Calculated properties

| Compound | System | Method | Remark | Mo 3d5/2 XPS peak position on a Fermi-referenced binding-energy scale calibrated with one measured line [eV] | Mo 3d5/2 BE shift from the substrate signal [eV] | ΔBE_initial(Mo 3d5/2) vs. substrate peak [eV] | Mo 3d5/2 core-level shift from the substrate line (final-state part only) [eV] |
|---|---|---|---|---|---|---|---|
| adsorbate-free Mo(110) | surface Mo atom (bonded to H and 10 Mo, and to C of the adsorbate; level with the adsorbate-free surface's top heavy atom) beside intact adsorbed butanal, coverage 0.89 per nm² | r2SCAN ΔSCF on r2SCAN+rVV10 geometries | its lab check passed, but had no case like this | 227.70 | -0.19 | -0.07 | -0.12 |